First-principles data

Q: What does HSE06 hybrid DFT give for BaSr5ZrO8 (space group Immm)?
A: The computed E_g is 4.85 eV.

Task: estimate the r2SCAN meta-GGA result for a (010)-oriented surface of Ag2GaS3 (space group Cc) (12.0 Å thick film).
Answer: computed E_g 0.00 eV

Task: estimate the PBE0@PBE result for RbK2Cl3 (space group Immm).
Answer: computed E_g 7.14 eV

Task: estimate the HISS result for Hf2NiGeSi (space group C2/m).
Answer: computed E_g 0.00 eV

Q: What does vdW-DF3-opt1 give for a (110)-oriented surface of CoNiAs (space group F-43m) (3.8 Å thick film)?
A: The computed E_g is 0.00 eV.

Q: What does HSE06 hybrid DFT give for ordered Mg0.5Hg0.5Te (space group Pmn21)?
A: The computed E_g is 1.32 eV.

Q: What does r2SCAN meta-GGA give for SnTaNbO6 (space group Cm)?
A: The computed E_g is 2.41 eV.

Q: What does HSE06 hybrid DFT give for a film with its surfaces parallel to the (001) planes of TaV5W6 (roughly 13 Å in thickness, a {110} face of the cubic parent, outermost vanadium substituted with hafnium)?
A: The computed E_g is 0.00 eV.

Task: estimate the PBEsol+DMFT result for a film with its surfaces parallel to the (110) planes of Fe2Ge (thickness ≈ 11 Å, Mn substituted for the outermost Fe).
Answer: computed E_g 0.00 eV

Task: estimate the r2SCAN meta-GGA result for K2BeGeCl6 (space group R3).
Answer: computed E_g 4.52 eV

Task: estimate the HSE06 hybrid DFT result for a (110)-oriented surface of CaMgLa2 (space group P4mm) (7.8 Å thick film).
Answer: computed E_g 0.00 eV

Task: estimate the HSE06 hybrid DFT result for EuPd3 (space group Pm-3m).
Answer: computed E_g 0.00 eV

Task: estimate the r2SCAN meta-GGA result for the (11-20) surface of MgZn2N2 (space group P-3m1) (9.9 Å film).
Answer: computed E_g 0.75 eV

Task: estimate the SG4 result for Co3Si4 (space group C2/m).
Answer: computed E_g 0.00 eV

Task: estimate the r2SCAN meta-GGA result for Fe5Co6Ge (space group Immm).
Answer: computed E_g 0.00 eV

Q: What does HSE06 hybrid DFT give for a (100)-oriented surface of Ag2GeSSe2 (space group Cmc21) (12.1 Å thick film)?
A: The computed E_g is 1.71 eV.

Task: estimate the rev-vdW-DF2 result for a (001)-oriented surface of YAl (space group Cmcm) (8.8 Å thick film).
Answer: computed E_g 0.00 eV

Q: What does r²SCAN+D3(BJ) give for Zr2Hf2S6TeSe (space group Cm)?
A: The computed E_g is 0.00 eV.

Task: estimate the HSE06 hybrid DFT result for a film with its surfaces parallel to the (11-20) planes of KNaGe2As2 (thickness ≈ 8 Å, In substituted for the outermost Na).
Answer: computed E_g 0.99 eV

Task: estimate the r²SCANh result for BeAg2SnTe4 (space group I-4).
Answer: computed E_g 1.21 eV

Q: What does HSE06 hybrid DFT give for Er3GaO (space group Pm-3m)?
A: The computed E_g is 0.00 eV.

Q: What does r2SCAN meta-GGA give for the (110) surface of Sr2AuSb (space group Fm-3m) (5.5 Å film)?
A: The computed E_g is 0.57 eV.

Task: estimate the HSE06 hybrid DFT result for a (010)-oriented surface of Au3In2Bi (space group Cmcm) (11.5 Å thick film).
Answer: computed E_g 0.00 eV

Task: estimate the r²SCAN+D3(BJ)-ATM result for the (010) surface of TiAl (space group Pmma) (5.8 Å film).
Answer: computed E_g 0.00 eV
Measurements on bulk TiAl (phase not stated) find a band gap of 0 eV (metallic, no gap).

Q: What does HSE06 hybrid DFT give for a (110)-oriented surface of ScGa2N3 (space group Cmc21) (9.7 Å thick film)?
A: The computed E_g is 3.29 eV.

Q: What does HSE03 give for SrPd2Al (space group Pmmn)?
A: The computed E_g is 0.00 eV.

Q: What does HSE06+D3(BJ) give for a sheet of TaSnS4 (space group C2/m) (2 layers)?
A: The computed E_g is 0.00 eV.

Q: What does HSE06 hybrid DFT give for a (100) film of Ru4Ni3 (about 8 Å thick ({221} on the underlying cubic axes), with Ir for the outermost Ru)?
A: The computed E_g is 0.00 eV.

Task: estimate the r²SCAN+SOC result for a (10-10)-oriented surface of TiNb2C (space group P63/mmc) (5.3 Å thick film).
Answer: computed E_g 0.00 eV

Q: What does HSEsol give for ordered CdS0.2Te0.8 (space group R3m)?
A: The computed E_g is 0.98 eV.

Task: estimate the HSE12s result for a (10-11)-oriented surface of Mg6PtAg2 (space group P-3m1) (14.7 Å thick film).
Answer: computed E_g 0.00 eV

Q: What does HSE06 hybrid DFT give for the (110) surface of Mg2LaPd (space group Cmcm) (11.9 Å film)?
A: The computed E_g is 0.00 eV.